Q: What does r2SCAN with semicore states give for a Ga atom (bonded to 4 O at 1.85 to 1.97 Å) in amorphous InGaZnO₄ with a low mass density of 5.24 g cm⁻³ (defect-free, quenched sample 1) (remark: such values missed their lab check; a learned potential made the glass)?
A: The NQCC C_Q for Ga-71 is -23.9 MHz.

Task: estimate the PBE0-D3(BJ)/SMD//B3LYP-D4 result for HF-induced gallium–oxygen bond cleavage in [Ga(OH)₃–OSi(OH)₃]⁻ (a molecular model of gallium silicate) in aqueous medium (3 further explicit waters, etchant at 1 mol/L, a path on which the metal first binds the new group) (remark: this method missed its lab check; in ωB97M-V/SMD it lies below a neighboring minimum, so is no barrier from that side; includes the metal's uptake of water; the metal may hold too few waters; forms with a further bridge, which can be much lower, were left out).
Answer: ΔG(TS3, Ga–O cleavage) vs. separated reactants at 25 °C 4.9 kJ mol⁻¹

Q: What does r2SCAN meta-GGA give for P solutes at the symmetric Σ3 (111)[1-10] tilt boundary in bcc Mo (interstitial, 2.91 solute atoms per nm²)?
A: The minimum P-Mo distance is 2.27 Å, the P solute Bader net charge is -1.07 e and the extra boundary-normal displacement of the grains compared with the clean boundary (positive = expansion) is 0.34 Å.

Task: estimate the PBEsol on rescaled r2SCAN geometries result for a free-standing 0.75 nm thick (001) film of orthorhombic titanium monosilicide (TiSi) (Pnma, no. 62) (12 atomic layers, both faces Si/Ti-terminated and cut 1.13 Å above the next Si/Ti layer, 300 K, current along [010]) (remark: not checked against measurements).
Answer: ballistic electrical conductance per unit transverse length 3.49 G₀/nm, specific ballistic conductance Gb/A 0.363 ×10¹⁵ S/m², ballistic G/A as a fraction of the bulk value 1.38 and conductivity relative to bulk at the same constant relaxation time 0.831

Q: What does r2SCAN meta-GGA give for interstitial C in β-Ga2O3 (C2/m) (net spin 0 μB at charge +4 and 1 μB at charge +3) (remark: one charge is never the lowest (negative U); from an extrapolated curve; such values missed their lab check)?
A: The structural relaxation energy of the q = +3 state from the atomic positions of the q = +4 state is 1.85 eV and the Huang–Rhys factor in charge state +3, starting from the geometry of charge state +4 is 38.

Task: estimate the RPBE//r2SCAN+rVV10 result for the reaction HexSH → SH* + C6H13* (HexSH = hexanethiol) on bare TiN(100) slab (1.16 nm² cell) (remark: not checked against measurements).
Answer: reaction energy to the adsorbed products, relative to the separated reactants -0.04 eV

Task: estimate the harmonic transition-state theory on rev-vdW-DF2 result for the splitting of surface-bound MoH into surface-bound Mo and H atoms on (10-11)-oriented, Si-terminated hexagonal MoSi₂ (remark: this method missed its lab check on barriers; the barrier may be too low, as DFT didn't follow the whole path).
Answer: log10 of the rate constant of the forward reaction in s⁻¹ at 200 °C 8.9, log10 of the rate constant of the forward reaction in s⁻¹ at 300 °C 9.7, log10 of the rate constant of the forward reaction in s⁻¹ at 400 °C 10.2 and log10 kb (s⁻¹ per site, unit coverages) at 300 °C 7.8

Q: What does r2SCAN-D4/SMD//B3LYP-D4 give for aqueous Si–O hydrolysis (cluster: Si(OH)₂F-OSiH₃, model for: SiO₂, reagent: H2O, assisting species: NH₃) (3 further explicit waters, etchant at 1 mol/L, associative path) (remark: this method missed its lab check)?
A: The Gibbs free energy barrier at 25 °C (largest rise from the reactants or any preceding minimum) is 34.5 kJ mol⁻¹ and the log₁₀(k_TST/s⁻¹) per bond (25 °C, [etchant] = 1 M) is 6.8.

Q: What does HISS give for platinum on the hafnium site in monoclinic HZO (HfZrO₄) (Pc, no. 7) (net spin 0 μB at charge -2 and 1 μB at charge -3, in a metastable form at charge -3) (remark: one charge is never the lowest (negative U))?
A: The generalised configuration coordinate offset ΔQ between the -2 and -3 charge states is 2.44 amu^½ Å and the maximum atomic displacement between charge states -2 and -3 is 0.28 Å.

Task: estimate the optB88-vdW//PBE0-D3(BJ) result for the gas-phase reaction CHCCHCHCCH → CHCCHCCCH + H.
Answer: molar reaction enthalpy at 298 K 402.8 kJ mol⁻¹

Q: What does r2SCAN meta-GGA give for an O atom (neighbours In at 2.02 Å (which has 4 O), Zn at 2.03 Å (4 O), Zn at 2.03 Å (4 O), Zn at 2.35 Å (4 O); 2.79 Å from the defect) at an O vacancy (charge +1; the missing O was bonded to 1 In and 3 Zn; nearest metals Zn at 1.9 Å, Zn at 1.9 Å, Zn at 2.5 Å, In at 2.6 Å and In at 3.3 Å) in amorphous ternary oxide containing indium and zinc in a mole ratio of 1 to 3 (remark: a learned potential made the glass; it may ionize in a larger cell; this form is never the stable one in HSE06)?
A: The s-like net spin within the atom's PAW radius is 0.007 electrons and the p-projected spin density integrated over the atomic PAW sphere is 0.035 electrons.

Task: estimate the r2SCAN meta-GGA result for slip by [0001] on (10-10) in hexagonal zinc(II) oxide (ZnO) (P6₃mc, no. 186) (between atomic planes 1.87 Å apart) (remark: not checked against measurements; a relaxation didn't converge; the crystal came apart on this path, so it's no barrier to slip).
Answer: unstable stacking fault energy γ_usf with relaxation only normal to the slip plane 2596 mJ/m², fraction of the full slip at which the generalized stacking fault energy peaks, relaxed only along the normal 0.5 and theoretical shear strength from the maximum slope of the γ-surface slip path, with relaxation only perpendicular to the slip plane 21.47 GPa

Q: What does ωB97X-D3(BJ) give for the reactant complex of the gas-phase ligand exchange Ir(acac)(CO)2 + BCl3 → IrCl(CO)2 + BCl2OC(CH3)(CHC(CH3)(O)) (singlet; acac: acetylacetonate)?
A: The S_rel (298 K, 1 bar, separated reactants as zero) is -172.9 J/(mol K) and the overall charge on the first reactant's atoms by Hirshfeld (stockholder) partitioning is 0.38 e.

Q: What does r2SCAN meta-GGA give for Si3Ge (P-4m2) with Sn on 2.08% of the Ge sites (2.5×10²⁰ cm⁻³) (ordered alloy, periodic array of neutral dopants, at the undoped r2SCAN lattice, site symmetry -42m) (remark: not checked against measurements)?
A: The average bond length around Sn is 2.532 Å, the displacement Δr of Sn relative to the host lattice site is 0.00 Å and the mean NN distance dNN of the replaced atom (undoped host) is 2.396 Å.

Task: estimate the DFT-LDA result for rock salt AlN with Y on 50% of the cation sites (stress-free, one quasi-random Al24Y24N48 cell) (remark: the same calculation in r2SCAN+rVV10 missed its lab check).
Answer: energy difference from the wurtzite phase, E − E_wurtzite 143.9 meV per formula unit

Task: estimate the DFT (PBEsol) result for the band of the bend of OH bonded to two Hf (the lower in wavenumber of 2 such; 2 modes per cell) at the reacting site before the step O-H* + HfCl4 → O-HfCl3* + HCl on hydroxylated (-111) surface of monoclinic HfO₂ with 2.3 terminal OH/nm² and 2.3 bridging OH/nm² (1.3 nm² cell) (remark: not checked against measurements).
Answer: infrared band strength per cell for out-of-plane polarisation 43 km/mol

Task: estimate the ωB97M-V//ωB97X-D3(BJ) result for gaseous CF3C(O)CHC(CF2)OH (remark: not checked against measurements).
Answer: adiabatic IP 8.53 eV

Q: What does PBE0-D3(BJ)/SMD//B3LYP-D4 with 12 explicit outer waters give for the aqueous complexation reaction [Fe(C₂H₇NO)(H₂O)₅]3+ + C₂H₇NO = [Fe(C₂H₈NO)₂(OH)₂(H₂O)₂]3+ + H₂O (ligand, in any protonation state: ethanolamine) (remark: the same calculation in ωB97M-V/SMD missed its lab check; the method's mean absolute error on like measurements is 2.2 log units)?
A: The log K for binding at 25 °C is 5.4.

Q: What does ωB97M-V/SMD//B3LYP-D4 give for aqueous-phase Si–O bond scission in the SiO₂ model cluster Si(OSiH₃)(OH)₂-OSiH₃ by H2O with the assistance of F⁻ (3 further explicit waters, etchant at 1 mol/L, associative path) (remark: this method missed its lab check)?
A: The gas-phase electronic contribution to the activation free energy at 25 °C is -64.9 kJ mol⁻¹, the implicit-solvent correction to the activation free energy at 25 °C is 51.0 kJ mol⁻¹, the contribution of the zero-point energy change to the free energy of activation at 25 °C is 15.6 kJ mol⁻¹, the ΔH_therm contribution to ΔG‡(25 °C) is -7.3 kJ mol⁻¹ and the -TΔS term in the Gibbs free energy barrier at 25 °C is 74.2 kJ mol⁻¹.

Q: What does HSE06 hybrid DFT give for Al on Si's site next to Au on Si's site in diamond cubic Si (Fd-3m) (charge +1, spin 1/2, about Cs symmetry)?
A: The total spin population on the Al atoms is 0.01 electrons, the total spin population on the Au atoms is 0.15 electrons and the total spin population on the Si atoms is 0.84 electrons.

Q: What does r2SCAN meta-GGA give for a trivalent silicon defect (neighbors: 2 Ge + 1 O) near the interface of Si-lattice-matched strained Si₀.₇₅Ge₀.₂₅(001) with a HfO₂-on-SiO₂ dielectric (0.4 Å into the Si0.75Ge0.25 from interface 4, the lower (001) face of Si0.75Ge0.25 against SiO2, total charge 0, reaction: Si-H + H2O → Si-OH + H2) (remark: one path at one site in one model; not checked against measurements)?
A: The energy of the reaction's starting structure, taking the isolated uncharged passivated site plus H₂O in vacuum as zero is -1.36 eV and the transition-state energy ETS referenced to the isolated neutral passivated dangling bond and H₂O(g) is 1.06 eV.

Task: estimate the DFT (PBEsol) result for m-phase HfO₂ (P21/c) with a tin content of 18.8% of all cations (stress-free, one quasi-random Hf26Sn6O64 cell) (remark: not checked against measurements).
Answer: relative energy with respect to the ferroelectric Pca2_1 phase -45.0 meV per formula unit

Q: What does RPBE//rev-vdW-DF2 give for Cl overlayer of adatoms on Si-terminated NiSi₂(111) (1.15 nm² cell) (remark: not checked against measurements; the surface itself rearranges; may be far too high, as forms that rebuild the surface were set aside)?
A: The mean formation energy per adsorbate at 12.2 per nm², against Cl₂(g) is -0.99 eV and the mean formation energy per adsorbate at 13.0 per nm², against Cl₂(g) is -0.81 eV.

Q: What does rev-vdW-DF2 give for RuH₂(PF₃)₄* on CO-precovered Ru(0001), 5.7 CO nm⁻² (1.59 nm² cell) (remark: it may split as it lands)?
A: The shortest ruthenium-ruthenium bond from adsorbate to surface is 2.83 Å, the shortest P-Ru distance (adsorbate P, surface Ru) is 2.28 Å, the shortest F-Ru distance (adsorbate F, surface Ru) is 2.21 Å, the shortest H-Ru distance (adsorbate H, surface Ru) is 1.80 Å, the longest Ru–P bond in the adsorbed species is 2.54 Å and the longest F–P bond in the adsorbed species is 1.74 Å.

Task: estimate the PBEsol on r2SCAN geometries result for the recoil ejection of O from the surface of bare α-quartz SiO2(0001), closed by siloxane bridges (kick 25° from the outward normal at a random open azimuth to the O atom, which has 2 O-Si bonds to the surface and is outermost, 1.44 nm² cell at 0 K) (remark: not checked against measurements).
Answer: frozen-geometry removal energy E_rem of neutral O 9.23 eV

Q: What does r2SCAN-D4//PBE0-D3(BJ) give for the gas-phase reaction GaH3(OMe2) → GaH3 + Me2O (remark: this method missed its lab check)?
A: The BDE at 298 K is 67.4 kJ mol⁻¹.

Task: estimate the r2SCAN meta-GGA result for osmium on the aluminum site in alpha-aluminium oxide (R-3c, no. 167) (net spin 2 μB at charge +3 and 3 μB at charge +2) (remark: one charge would lose its carrier to a band; such values missed their lab check).
Answer: effective phonon energy ħΩ in charge state +3, along the +3/+2 configuration coordinate 62 meV, structural relaxation energy of the q = +2 state from the atomic positions of the q = +3 state 0.90 eV, Huang–Rhys factor in charge state +2, starting from the geometry of charge state +3 11, effective phonon energy ħΩ in charge state +2, along the +3/+2 configuration coordinate 66 meV and free-to-bound emission linewidth at 0 K (electron capture in charge state +3) 0.66 eV

Task: estimate the r2SCAN+rVV10 + harmonic transition-state theory result for an O vacancy near the interface of an amorphous Al₂O₃ layer on a MoS₂ monolayer (1.5 Å into the amorphous Al2O3 from interface 1, total charge +1, reaction: H in the O vacancy → the vacancy + H on a nearby anion) (remark: one path at one site in one model; only H's modes are counted; no tunnelling; not checked against measurements).
Answer: kH/kD for the forward reaction at 125 °C 1.7, kH/kD for the forward reaction at 400 °C 1.5, kr,H/kr,D at 125 °C 4.1 and kr,H/kr,D at 400 °C 2.5

Q: What does transition-state theory on CCSD(T)//PBE0-D3(BJ) give for the gas-phase reaction GaMe2(OEt) → GaMe2(OH) + C2H4 (remark: not checked against measurements)?
A: The log10 of the high-pressure-limit rate constant in s⁻¹ at 200 °C is -15.7, the log10 of the high-pressure-limit rate constant in s⁻¹ at 300 °C is -10.6 and the log10 of the high-pressure-limit rate constant in s⁻¹ at 400 °C is -6.9.

Q: What does r2SCAN meta-GGA give for a threefold-coordinated Si atom with one dangling bond and three N neighbours, near the interface between Si₃N₄ and the polar faces of Al₀.₂₅Ga₀.₇₅N (5.1 Å into the amorphous Si3N4 from interface 2, the N face, (000-1), of Al0.25Ga0.75N against Si3N4, total charge 0, reaction: Si-H + HF → Si-F + H2) (remark: one path at one site in one model; only H's modes are counted; not checked against measurements)?
A: The ΔE_ZPE‡ (forward, H) is -0.127 eV, the zero-point vibrational energy (ZPVE) correction to the forward barrier height, deuterium case is -0.090 eV, the ΔE_ZPE,rev (H) is -0.093 eV, the ZPE(transition state) − ZPE(final state) for deuterium is -0.066 eV, the zero-point energy contribution to ΔE of reaction, with hydrogen is -0.034 eV and the ZPE correction to the reaction energy (D) is -0.024 eV.

Q: What does optB88-vdW//rev-vdW-DF2 give for bond scission in adsorbed Si₂H₆ yielding SiH₃SiH₂* + H* on the Si/Ti-terminated (131) plane of the C54 polymorph of TiSi₂ (Miller indices for a < b < c) (remark: not checked against measurements; an adsorbate has partly split)?
A: The reaction energy with each species adsorbed separately is -0.45 eV.

Q: What does transition-state theory on CCSD(T)//PBE0-D3(BJ) with Lindemann falloff give for the gas-phase reaction Ta((CH3)3CN)(N(CH3)2)3 → Ta((CH3)3CN)(CH3NCH2)(N(CH3)2) + HN(CH3)2 (remark: the same calculation in ωB97M-V missed its lab check on main-group rates; the saddle lies below the separated products)?
A: The log10 of the upper limit to the rate constant in s⁻¹ at 300 °C in 100 Pa of N₂ is -4.4.